Computed values

* WNb (space group Cmmm, #65), under 5 GPa: SevenNet-l3i5 (machine-learned potential) mean atomic volume 16.7 Å³/atom
* TaBa<sub>2</sub>CsO<sub>5</sub> (space group Immm, #71), in the unit cell of RbBa<sub>2</sub>TaO<sub>5</sub>: r²SCAN lowest optical-branch frequency at the BZ center (negative for an imaginary mode) 71.11 cm^-1, relative permittivity ε<sub>r</sub> (electronic contribution, averaged over directions) 4.030, direction-averaged n(0) 2.007
* ordered GaP<sub>0.5</sub>As<sub>0.5</sub> (space group Pmn2<sub>1</sub>, #31): GGA-PBEsol lowest optical-branch frequency at the BZ center (negative for an imaginary mode) 71.46 cm^-1, lattice thermal conductivity at room temperature, averaged over x, y and z 33.38 W m-1 K-1, lattice thermal conductivity (κ<sub>xx</sub> + κ<sub>yy</sub> + κ<sub>zz</sub>)/3 at room temperature with one isotope per element 34.15 W m-1 K-1; vs measured: GaP0.5As0.5 (alloy, F-43m): thermal conductivity = 0.14 W/(cm K) (polycrystal, 273 K, Te-, Se- or Si-doped, n = 2-4e18 cm-3)
* KNaSe (space group P4/nmm): r²SCAN+D4 static k value 7.8
* dinickel boride (space group P6<sub>3</sub>/mmc, #194): HSE D(E) averaged from about 0.2 eV below to about 0.2 eV above E<sub>F</sub> 0.392 states/eV per atom
* CsLi2TeBr (space group I4mm): GGA-PBEsol mean atomic volume 29.8 Å³/atom
* V-Cu-Ag compound V$_{10}$CuAg (space group No. 12): HSE D(E) averaged from about 0.4 eV below to about 0.4 eV above E<sub>F</sub> 0.647 states/eV per atom, G<sub>VRH</sub> 55.67 GPa, aggregate Young's modulus Y (VRH) 151.8 GPa, highest Γ-point phonon frequency of the simulation cell 317.7 cm^-1, VRH Poisson's ratio 0.363, longitudinal wave velocity of the polycrystalline aggregate 6.062 km/s
* Zn<sub>2</sub>Cs (space group Imma, #74), in the unit cell of CsHg<sub>2</sub>: PET-OMat-S (machine-learned potential) (remark: doubtful: it relaxed to a cell whose proportions differ from the given one's by over 8%) lowest optical-branch frequency at the BZ center (negative for an imaginary mode) 23.89 cm^-1